DFT results

crystal  symmetry  case  theory  result
La₃Ru₂B₂N₃  I4/mmm, tetragonal  Mössbauer hyperfine parameters of 99Ru  DFT (r2SCAN)  isomer shift against Ru metal (Ru) -0.03 mm/s; quadrupole coupling (Ru) 0.70 mm/s; field gradient Vzz (Ru) 8.99 ×10²¹ V/m²; field gradient's asymmetry (Ru) 0.00
TaFeRuZn  F-43m  99Ru Mössbauer spectrum  DFT (r2SCAN)  isomer shift against Ru metal (Ru) -0.13 mm/s; quadrupole coupling (Ru) 0.02 mm/s; field gradient Vzz (Ru) 0.21 ×10²¹ V/m²; field gradient's asymmetry (Ru) 0.00
BaTaRuAs₂  I-4m2, tetragonal  Mössbauer hyperfine parameters of 99Ru  DFT (r2SCAN)  isomer shift against Ru metal (Ru) -0.49 mm/s; quadrupole coupling (Ru) 0.74 mm/s; field gradient Vzz (Ru) 9.52 ×10²¹ V/m²; field gradient's asymmetry (Ru) 0.00
NbRuGa  P6₃/mmc, hexagonal  Mössbauer hyperfine parameters of 99Ru  DFT (r2SCAN)  isomer shift against Ru metal (Ru) -0.32 mm/s; quadrupole coupling (Ru) 0.28 mm/s; field gradient Vzz (Ru) 3.66 ×10²¹ V/m²; field gradient's asymmetry (Ru) 0.00
Ni₂RuIrAl₄  R-3m, rhombohedral  Mössbauer hyperfine parameters of 99Ru  DFT (r2SCAN)  isomer shift against Ru metal (Ru) -0.28 mm/s; quadrupole coupling (Ru) -0.11 mm/s; field gradient Vzz (Ru) -1.37 ×10²¹ V/m²; field gradient's asymmetry (Ru) 0.00
Sc6RuIn5  Cmmm  99Ru Mössbauer spectrum  DFT (r2SCAN)  isomer shift against Ru metal (Ru) -0.16 mm/s; quadrupole coupling (Ru) 0.29 mm/s; field gradient Vzz (Ru) 3.78 ×10²¹ V/m²; field gradient's asymmetry (Ru) 0.49
YNi₂RuGa₄  R-3m, rhombohedral  Mössbauer hyperfine parameters of 99Ru  DFT (r2SCAN)  isomer shift against Ru metal (Ru) -0.51 mm/s; quadrupole coupling (Ru) -0.17 mm/s; field gradient Vzz (Ru) -2.22 ×10²¹ V/m²; field gradient's asymmetry (Ru) 0.00
URu₂Zn  P4/mmm, tetragonal  Mössbauer hyperfine parameters of 99Ru  DFT (r2SCAN)  isomer shift against Ru metal (Ru) -0.25 mm/s; quadrupole coupling (Ru) -0.76 mm/s; field gradient Vzz (Ru) -9.82 ×10²¹ V/m²; field gradient's asymmetry (Ru) 0.22
V₃FeRu₂  P4/mmm, tetragonal  Mössbauer hyperfine parameters of 99Ru  DFT (r2SCAN)  isomer shift against Ru metal (Ru) 0.12 mm/s; quadrupole coupling (Ru) 0.09 mm/s; field gradient Vzz (Ru) 1.14 ×10²¹ V/m²; field gradient's asymmetry (Ru) 0.00
BaAg₂RuBr₈  P-1, triclinic  Mössbauer hyperfine parameters of 99Ru  r2SCAN+rVV10  isomer shift against Ru metal (Ru) -0.52 mm/s; quadrupole coupling (Ru) 1.15 mm/s; field gradient Vzz (Ru) 14.8 ×10²¹ V/m²; field gradient's asymmetry (Ru) 0.39
V₂RuIr  P2₁/m, monoclinic  Mössbauer hyperfine parameters of 99Ru  DFT (r2SCAN)  isomer shift against Ru metal (Ru) 0.06 mm/s; quadrupole coupling (Ru) 0.25 mm/s; field gradient Vzz (Ru) 3.19 ×10²¹ V/m²; field gradient's asymmetry (Ru) 0.58
Hf₄Ru₂In₅  P2/m, monoclinic  Mössbauer hyperfine parameters of 99Ru  DFT (r2SCAN)  isomer shift against Ru metal (Ru) -0.02 mm/s; quadrupole coupling (Ru) 0.62 mm/s; field gradient Vzz (Ru) 7.99 ×10²¹ V/m²; field gradient's asymmetry (Ru) 0.47
RbCaRu2O8  P-3m1  99Ru Mössbauer spectrum  DFT (r2SCAN)  isomer shift against Ru metal (Ru) 0.61 mm/s; quadrupole coupling (Ru) 0.19 mm/s; field gradient Vzz (Ru) 2.50 ×10²¹ V/m²; field gradient's asymmetry (Ru) 0.00
RuPtAl₂  Fm-3m, cubic  Mössbauer hyperfine parameters of 99Ru  DFT (r2SCAN)  isomer shift against Ru metal (Ru) -0.56 mm/s; quadrupole coupling (Ru) 0.00 mm/s
Hf₂RuAu  P4/mmm, tetragonal  Mössbauer hyperfine parameters of 99Ru  DFT (r2SCAN)  isomer shift against Ru metal (Ru) -0.02 mm/s; quadrupole coupling (Ru) 0.06 mm/s; field gradient Vzz (Ru) 0.73 ×10²¹ V/m²; field gradient's asymmetry (Ru) 0.00
Nb₆NiRu  Pm-3, cubic  Mössbauer hyperfine parameters of 99Ru  DFT (r2SCAN)  isomer shift against Ru metal (Ru) 0.20 mm/s; quadrupole coupling (Ru) 0.00 mm/s
BaLaRu₂Ge₂  P4mm, tetragonal  Mössbauer hyperfine parameters of 99Ru  DFT (r2SCAN)  isomer shift against Ru metal (Ru) -0.41 mm/s; quadrupole coupling (Ru) 0.47 mm/s; field gradient Vzz (Ru) 6.01 ×10²¹ V/m²; field gradient's asymmetry (Ru) 0.30
Ni₂RuCu  P4/mmm, tetragonal  Mössbauer hyperfine parameters of 99Ru  DFT (r2SCAN)  isomer shift against Ru metal (Ru) 0.05 mm/s; quadrupole coupling (Ru) -0.10 mm/s; field gradient Vzz (Ru) -1.30 ×10²¹ V/m²; field gradient's asymmetry (Ru) 0.00
KRuCl₄  P-1, triclinic  Mössbauer hyperfine parameters of 99Ru  r2SCAN+rVV10  isomer shift against Ru metal (Ru) -0.62 mm/s; quadrupole coupling (Ru) -1.38 mm/s; field gradient Vzz (Ru) -17.9 ×10²¹ V/m²; field gradient's asymmetry (Ru) 0.08
MnRu₃  P6₃/mmc, hexagonal  Mössbauer hyperfine parameters of 99Ru  DFT (r2SCAN)  isomer shift against Ru metal (Ru) 0.02 mm/s; quadrupole coupling (Ru) -0.09 mm/s; field gradient Vzz (Ru) -1.13 ×10²¹ V/m²; field gradient's asymmetry (Ru) 0.77
Yb₂RuH₆  Fm-3m, cubic  Mössbauer hyperfine parameters of 99Ru  DFT (r2SCAN)  isomer shift against Ru metal (Ru) -0.15 mm/s; quadrupole coupling (Ru) 0.00 mm/s
Ru₂I₅Br  Amm2, orthorhombic  Mössbauer hyperfine parameters of 99Ru  r2SCAN+rVV10  isomer shift against Ru metal (Ru) -0.70 mm/s; quadrupole coupling (Ru) 1.08 mm/s; field gradient Vzz (Ru) 14.0 ×10²¹ V/m²; field gradient's asymmetry (Ru) 0.12
Sr2HoRuO6  P21/c  99Ru Mössbauer spectrum  DFT (r2SCAN)  isomer shift against Ru metal (Ru) 0.08 mm/s; quadrupole coupling (Ru) 0.04 mm/s; field gradient Vzz (Ru) 0.48 ×10²¹ V/m²; field gradient's asymmetry (Ru) 0.93
LaRuSbO  P4/nmm, tetragonal  Mössbauer hyperfine parameters of 99Ru  DFT (r2SCAN)  isomer shift against Ru metal (Ru) -0.58 mm/s; quadrupole coupling (Ru) 0.31 mm/s; field gradient Vzz (Ru) 3.94 ×10²¹ V/m²; field gradient's asymmetry (Ru) 0.00
La₃Mg₃Ru₂  C2/m, monoclinic  Mössbauer hyperfine parameters of 99Ru  DFT (r2SCAN)  isomer shift against Ru metal (Ru) -0.35 mm/s; quadrupole coupling (Ru) 1.11 mm/s; field gradient Vzz (Ru) 14.3 ×10²¹ V/m²; field gradient's asymmetry (Ru) 0.95
MnRuRh₄  P4/mmm, tetragonal  Mössbauer hyperfine parameters of 99Ru  DFT (r2SCAN)  isomer shift against Ru metal (Ru) -0.03 mm/s; quadrupole coupling (Ru) -0.09 mm/s; field gradient's asymmetry (Ru) 0.00
Nb12RuAu3  Pmmm  99Ru Mössbauer spectrum  DFT (r2SCAN)  isomer shift against Ru metal (Ru) 0.15 mm/s; quadrupole coupling (Ru) 0.04 mm/s; field gradient Vzz (Ru) 0.54 ×10²¹ V/m²; field gradient's asymmetry (Ru) 0.24
Sc₃Ru  Pnma, orthorhombic  Mössbauer hyperfine parameters of 99Ru  DFT (r2SCAN)  isomer shift against Ru metal (Ru) 0.37 mm/s; quadrupole coupling (Ru) 0.58 mm/s; field gradient Vzz (Ru) 7.50 ×10²¹ V/m²; field gradient's asymmetry (Ru) 0.36
In₂RuI₈  C2/m, monoclinic  Mössbauer hyperfine parameters of 99Ru  r2SCAN+rVV10  isomer shift against Ru metal (Ru) -0.85 mm/s; quadrupole coupling (Ru) -0.20 mm/s; field gradient Vzz (Ru) -2.62 ×10²¹ V/m²; field gradient's asymmetry (Ru) 0.57
BaRuAs  P4/nmm, tetragonal  Mössbauer hyperfine parameters of 99Ru  r2SCAN+rVV10  isomer shift against Ru metal (Ru) -0.52 mm/s; quadrupole coupling (Ru) 0.26 mm/s; field gradient Vzz (Ru) 3.31 ×10²¹ V/m²; field gradient's asymmetry (Ru) 0.00
BaRuGe₂  P2₁/m, monoclinic  Mössbauer hyperfine parameters of 99Ru  DFT (r2SCAN)  isomer shift against Ru metal (Ru) -0.44 mm/s; quadrupole coupling (Ru) -0.13 mm/s; field gradient Vzz (Ru) -1.68 ×10²¹ V/m²; field gradient's asymmetry (Ru) 0.55
Sr₆Cr₂RuO₁₂  P-1, triclinic  Mössbauer hyperfine parameters of 99Ru  DFT (r2SCAN)  isomer shift against Ru metal (Ru) 0.02 mm/s; quadrupole coupling (Ru) -0.12 mm/s; field gradient Vzz (Ru) -1.51 ×10²¹ V/m²; field gradient's asymmetry (Ru) 0.39